First-principles data

Formula; Space group; Functional; ion-clamped dielectric constant (r²SCAN)
Bi3O7Ta; P-1; DFT (r2SCAN); 5.07